Calculations on a free-standing (101) film of 6 cation layers cut from tetragonal (P42/nmc) ZrO2 (indexed on a 3.6 × 3.6 × 5.2 Å cell, bare, doped with 1 Ba for Zr and 1 O vacancy per 45 Å² cell, dopants in the middle layers) with LDA on r2SCAN+rVV10 geometries (remark: not checked against measurements; includes the doped film's leaving its phase) yield an E_sol per Ba (rocksalt BaO → monoclinic ZrO2) of 0.687 eV per Ba and a magnitude of the dopant-induced change in the vacuum potential step across the slab of 0.41 eV.